DFT results

compound, symmetry, case, functional, remark, result
La5Ge3, P63/mcm, -, DFT (PBEsol), -, formation energy -0.69 eV/atom
Sn2K2Se3, I213, -, "the study of doping limits (r2SCAN+rVV10, against HSE06's band edges)", -, p-type doping limit above the valence-band top 0.09 eV
Sn2Ca6O, Fm-3m, interstitial Li, "the study of a defect (r2SCAN, against HSE06's band edges)", -, "defect's formation energy in mid-gap, under the growth that favours it 1.42 eV; interstitial's formation energy in mid-gap, from its element 1.38 eV"
VNbO5, P4/nmm, -, DD-r2SCANH with spin-orbit coupling, -, excess of the least direct gap over the band gap by DD-r2SCANH 0.00 eV
V2Ca2O7(001) surface, P-1, -, "HSE06, as a correction to r2SCAN", about 0.3 eV more on a face of like energy, electron affinity by HSE06 3.22 eV; ionisation energy by HSE06 7.89 eV
Sc2Ge2O7(101) surface, P21/m, -, r2SCAN+rVV10, -, surface energy 1.11 J/m2
CuPt2Er(211) surface, P4/mmm, -, r2SCAN meta-GGA, -, work function 3.96 eV
Bi3Nb12SbO36, Cm, -, r2SCANh, -, net magnetic moment 0.00 μB/atom
ZrFe4Al, F-43m, (111) surface, r2SCAN meta-GGA, -, adsorption energy of O by r2SCAN -1.745 eV
AlCu3S4, P-43m, -, r2SCAN meta-GGA, -, formation energy -0.63 eV/atom
Fe5Ga, Cmmm, interstitial Ga, r2SCAN meta-GGA, -, volume that one added Ga atom takes up 22.0 Å³; change of the cell's net moment with one Ga atom added -0.94 μB
Ga9As8N, P1, -, r2SCAN meta-GGA, -, density 5.41 g/cm³; energy above competing phases 85 meV/atom; cohesive energy 3.35 eV/atom
Ba8Sb4H2O(001) surface, I4/mmm, -, r2SCAN+rVV10, -, surface energy 0.42 J/m2
V8BaO16, P-1, -, HSE06 hybrid DFT, -, volume 11.6 Å³/atom
HfTi6N7, R-3, -, r2SCAN meta-GGA, -, volume 9.8 Å³/atom
AgMgF3, R-3c, -, PBE0, -, band gap by PBE0 5.03 eV
Hf4N3, R3m, -, DFT (PBEsol), the magnetic order is undecided, net magnetic moment 0.09 μB/atom
Cs2AsTe3, P21/c, (10-2) surface, r2SCAN+rVV10, -, surface energy 0.27 J/m2
BaZnO2, P3121, "ion: H, by: interstitial, directions: 1", a learned potential (on structures that it relaxed and DFT didn't), -, "migration barrier for interstitial H along the easiest path, by a learned potential 0.614 eV"
AlGa7Mg16P8N32, Cm, -, r2SCANh, -, formation energy -1.02 eV/atom
GaGd3O, Pnma, -, r2SCAN meta-GGA, -, volume 21.9 Å³/atom
Cd2OTe, I-42d, -, HSEsol, -, formation energy -0.70 eV/atom
Ta2Ti4C5, C2/m, interstitial Zn, r2SCAN meta-GGA, -, binding energy of one added Zn atom -2.97 eV; voltage for one added Zn atom -1.48 V; volume that one added Zn atom takes up 12.3 Å³; change of the cell's net moment with one Zn atom added 0.00 μB
CdBeTe2, Pna21, -, r2SCAN+rVV10, -, flatness of the equilibrium shape 1.019; mean surface energy of the equilibrium shape 0.47 J/m²; formation energy of a 5 nm particle -0.365 eV per atom